{"formula": "the reaction Al(N(CH3)2)(Cp)* → Al(Cp)* + N(CH3)2* on Al-terminated γ-TiAl(110)", "xc": "r2SCAN+rVV10//rev-vdW-DF2", "remark": "the same calculation in rev-vdW-DF2 missed its lab check; the slab's lower magnetic state isn't used", "activation barrier from the adsorbed reactant [eV]": 1.03}
{"formula": "monoclinic hafnia", "sg": "P21/c, monoclinic", "case": "substitutional strontium impurity at the hafnium site neighboring interstitial hydrogen, net spin 1 μB at charge 0 and 0 μB at charge -1", "xc": "hybrid DFT (HSE06)", "remark": "one charge is never the lowest (negative U); such barriers missed their lab check, and real ones can be far lower", "classical capture barrier from the configuration-coordinate curves (electron capture at charge 0) [eV]": 1.22}
{"formula": "Cl loss from ZnCl(NH2)⁺ to give Zn(NH2)⁺ in the gas phase", "xc": "ωB97M-V//ωB97X-D3(BJ)", "remark": "not checked against measurements", "dissociation energy at 0 K [eV]": 3.19}
{"formula": "the gas-phase reaction PMe2(NHtBu) → PMe2 + NHtBu", "xc": "r2SCAN-D4//PBE0-D3(BJ)", "remark": "not checked against measurements", "bond dissociation enthalpy at 298 K [kJ/mol]": 287.7}
{"formula": "Ru (0001), bare", "case": "tetrakis(ethylmethylamido)hafnium adsorbed on a full inhibitor layer of trimethoxy(propyl)silane (bound by Si(nPr)(OMe)3 → SiC6H15O3* + ½ H2; 1.9 per nm²), 1.57 nm² cell, gas at 10 Pa", "xc": "transition-state theory on rev-vdW-DF2//r2SCAN+rVV10", "remark": "not checked against measurements; with estimated vibrations", "log10 of the equilibrium fractional coverage by the intact molecule, ignoring reactions (250 °C)": -10.2}
{"formula": "zinc blende boron phosphide", "sg": "F-43m, cubic", "case": "substitutional yttrium impurity at the boron site, neutral, Y relaxed off the site, 1e20 defects/cm³", "xc": "r2SCAN + T-matrix and Boltzmann transport", "remark": "this method missed its lab check; may not be converged in the phonon mesh", "lattice thermal conductivity at 300 K (with only the defect's mass change) [W/(m K)]": 154, "lattice thermal conductivity at 300 K (with only the defect's force-constant change) [W/(m K)]": 148}
{"formula": "CaTiO3 perovskite", "case": "(001) film at +3% biaxial strain, space group Pmn21, pseudocubic axes a ≤ b, single domain at 0 K and fixed strain", "xc": "DFT (LDA)", "remark": "the same calculation in r2SCAN+rVV10 missed its lab check; the cell is polar, so this may be a frozen ferroelectric's response; r2SCAN+rVV10 overestimates undoped CaTiO3's permittivity", "mean static permittivity": 52.9, "static permittivity normal to the film": 54.2, "static permittivity along a": 52.3, "static permittivity along b": 52.3, "static permittivity along c": 54.2}
{"formula": "barium (Ba)", "sg": "Im-3m, cubic", "xc": "PBEsol + Boltzmann transport with electron-phonon scattering", "remark": "the structure isn't fully relaxed", "phonon-limited resistivity at 295 K [μΩ cm]": 30.0, "electron mean free path at 295 K, as ρλ over the phonon-limited resistivity [nm]": 7.53}
{"formula": "Co(CH3N(CH2)CH2CH2N(CH3)CH3)Cl2 adsorbed on CoAl(110) terminated by both Al and Co atoms", "xc": "rev-vdW-DF2", "C-H bond length within the adsorbate [Å]": 1.19, "longest Co-N bond length within the adsorbate [Å]": 2.22, "longest C-N bond length within the adsorbate [Å]": 1.52, "C-C bond length within the adsorbate [Å]": 1.51, "longest Co-Cl bond length within the adsorbate [Å]": 2.44}
{"formula": "copper dialuminide (CuAl2)", "sg": "I4/mcm, tetragonal", "case": "interstitial sulfur", "xc": "DFT (r2SCAN)", "relaxation volume (192-site supercell) [Å³]": 25.5, "distance from the defect atom to the nearest Al atom [Å]": 2.28}
{"formula": "zirconium disilicide (ZrSi2)", "sg": "Cmcm, orthorhombic", "case": "(011)-oriented surface, outer planes as cut: Zr/Si/Si/Zr at depths of 0.0/0.2/0.6/0.8 Å, axes: 3.7 × 14.8 × 3.7 Å", "xc": "optB88-vdW//rev-vdW-DF2", "remark": "not checked against measurements", "work function [eV]": 3.95, "measured": "ZrSi2 (Cmcm): work function = 4.1 eV"}
{"formula": "diamond cubic Si", "sg": "Fd-3m", "case": "C on Si's site next to Zn on Si's site, charge -1, spin 1/2, about Cs symmetry, nucleus: Si with 3 Si at 2.34 to 2.36 Å and 1 Zn at 2.42 Å, 3.78 Å from the atom with the most spin", "xc": "PBEsol on HSE06 geometries", "remark": "rough, as it's sensitive to the k-mesh; the isotropic part lacks core polarization", "isotropic ²⁹Si hyperfine coupling a [MHz]": 6.35, "axial ²⁹Si hyperfine coupling b (A∥ = a + 2b) [MHz]": -1.14}
{"formula": "porous OSG (SiCOH) network of composition Si27C18O45H54 with three Si atoms for every two methyl groups", "case": "reaction Si-O + NH3 → Si-NH2 + H-O of one molecule with one Si-O bond, at one 1.64 Å bond picked for a low transition state, with the attacked Si bonded to 3 O and 1 C, and the leaving O to 2 Si at an angle of 128° to the bond", "xc": "r2SCAN+rVV10", "remark": "the glass is a bond-switching model", "zero-point correction to the energy of the molecule beside the bond before it reacts (relative to the free gas and the empty glass) [eV]": 0.06, "zero-point correction to the transition-state energy (relative to the free gas and the empty glass) [eV]": 0.07, "zero-point correction to the reaction energy (from the free gas and the empty glass) [eV]": 0.07}
{"formula": "amorphous In-Ga oxide (In:Ga = 1:5)", "case": "O atom (bonded to 3 Ga; 3.25 Å from the defect) at an O vacancy holding two H (charge 0; as two H on metals; the missing O was bonded to 3 Ga; nearest metals Ga at 2.0 Å, Ga at 2.0 Å, Ga at 2.5 Å, Ga at 3.2 Å and Ga at 3.6 Å)", "xc": "DFT (r2SCAN)", "remark": "such values missed their lab check; a learned potential made the glass", "quadrupole coupling C_Q of ¹⁷O [MHz]": 4.01, "field-gradient asymmetry η": 0.39}
{"formula": "gaseous W(O)H", "case": "name: hydridooxotungsten", "xc": "ωB97M-V without VV10//ωB97X-D3(BJ)", "dipole moment [D]": 2.65}
{"formula": "corundum-type gallium(III) oxide", "case": "substitutional gold impurity at the gallium site", "xc": "hybrid DFT (HSE06)", "distance from the Au atom to its nearest neighbour, O (charge -1) [Å]": 2.08, "displacement of the Au atom from the lattice site (charge -1) [Å]": 0.19, "distance from the Au atom to its nearest neighbour, O (charge -2) [Å]": 2.11, "displacement of the Au atom from the lattice site (charge -2) [Å]": 0.69}
{"formula": "scission by HF(aq) with HCl(aq) of the Si–N bond in the SiF3-NHSiH3 cluster model of SiN_x", "case": "3 further explicit waters, etchant at 1 mol/L, its parts already together, associative path", "xc": "DLPNO-CCSD(T)/CBS//B3LYP-D4 plus ωB97M-V/SMD solvation", "remark": "this method missed its lab check; the change with temperature is unreliable; ωB97M-V's Si-N barriers are far below those from measured etch rates", "log10 of the Eyring rate per bond in s⁻¹ (80 °C, 1 mol/L of preassociated etchant)": 3.8}
{"formula": "an extra La atom in organosilicate glass (SiCOH) with one methyl group to three Si", "case": "Fermi level at mid-gap", "xc": "HSE06 on r2SCAN geometries", "remark": "not checked against measurements; the glass is a bond-switching model; a higher charge may be more stable", "most stable charge state [e]": 1}
{"formula": "Si22C22O33H66 model of organosilicate glass (SiCOH) with a methyl-to-silicon ratio of 1", "case": "reaction Si-O + NH3 → Si-NH2 + H-O of one molecule with one Si-O bond, at one 1.62 Å bond picked as typical, with the attacked Si bonded to 3 O and 1 C, and the leaving O to 2 Si at an angle of 150° to the bond, at the transition state", "xc": "r2SCAN+rVV10", "remark": "the glass is a bond-switching model", "imaginary wavenumber with the rest of the glass held still [cm-1]": 223, "distance from the attacked Si to the leaving O [Å]": 2.24, "distance from the attacked Si to the molecule's N [Å]": 1.87, "distance from the molecule's N to the transferred H [Å]": 1.10, "distance from the leaving O to the transferred H [Å]": 1.49}
{"formula": "CH3CH2C adsorbed on Sc/Si-terminated ScSi(010) (axes c < a < b)", "xc": "RPBE//rev-vdW-DF2", "remark": "the same calculation in rev-vdW-DF2 missed its lab check; the program warned about an electronic state", "formation energy (against CH4(g) and H2(g)) [eV]": 3.54}
{"formula": "YSi", "sg": "Cmcm", "case": "stoichiometric crystal", "xc": "r2SCAN + transition-state theory with r2SCAN vibrations", "remark": "this method missed its lab check on diffusion in compounds; a lower path may exist", "Arrhenius activation energy at 300 °C of the net-transport (not tracer) diffusivity of Y (along c) [eV]": 4.24, "log10 of the net-transport (not tracer) diffusivity of Y in cm²/s at 100 °C (along c)": -57.8, "log10 of the net-transport (not tracer) diffusivity of Y in cm²/s at 300 °C (along c)": -37.8, "log10 of the net-transport (not tracer) diffusivity of Y in cm²/s at 400 °C (along c)": -32.3, "prefactor of the net-transport (not tracer) diffusivity of Y (along c) [cm²/s]": 0.3, "activation volume of the net-transport (not tracer) diffusivity of Y (along c) [atomic volumes]": 1.18}
{"formula": "Pca21-phase Hf0.5Zr0.5O2 doped with 12.5% Al and 6.25% Ti (cation-site basis) and containing 3.12% compensating O vacancies (O-site basis)", "case": "stress-free, one quasi-random Hf13Zr13Al4Ti2O62 cell, single domain, axis 1 the long one and 3 along the polarization as counted from fluorite", "xc": "r2SCAN+rVV10", "remark": "a more distorted form of the stress-free polar phase is lower", "clamped-ion piezoelectric constant e33 [C/m²]": 0.45, "internal-strain part of the piezoelectric constant e33 [C/m²]": -2.50, "clamped-ion elastic constant C33 [GPa]": 427}
{"formula": "amorphous In-Ga-Zn-O (In:Ga:Zn = 1:3:6)", "case": "11 O atoms (those within 4 Å of the defect) at an O vacancy (charge 0; the missing O was bonded to 2 Ga and 1 Zn; nearest metals Ga at 1.3 Å, Ga at 1.7 Å, Zn at 2.3 Å, Ga at 3.1 Å and Zn at 3.1 Å)", "xc": "DFT (r2SCAN)", "remark": "not checked against measurements; a learned potential made the glass", "mean initial-state O 1s binding-energy shift (relative to the same atoms without the defect) [eV]": 0.03}
{"formula": "dissociation of adsorbed C2H5 into C2H4* and H* on Si-terminated NiSi2(111)", "xc": "r2SCAN+rVV10//rev-vdW-DF2", "remark": "the same calculation in rev-vdW-DF2 missed its lab check", "activation barrier from the adsorbed reactant [eV]": 1.90}